First-principles data

Formula & Space group & Method & Permittivity at 633 nm (ε1) & Permittivity at 633 nm (ε2) \\
\hline
ScMg5Rh6 & Cmmm & r²SCAN & -3.7 & 14 \\
PdI2Br & Pmmn & r2SCAN+rVV10 & -3.2 & 5.8 \\
Ag2Hg2I3 & C2/m & r2SCAN+rVV10 & 4.7 & 2.7 \\
Y3PdSi3 & C2/m & r²SCAN & 7.1 & 14 \\
Au2InTe4 & I4_1/amd & r2SCAN+rVV10 & 8.1 & 17 \\
PdAu2Bi & F-43m & r²SCAN & -0.31 & 34 \\
Ni3PdSi4 & P2_1/m & r²SCAN & 6.2 & 19 \\
Ni5AlTe2 & I4/mmm & r2SCAN+rVV10 & -3.4 & 23 \\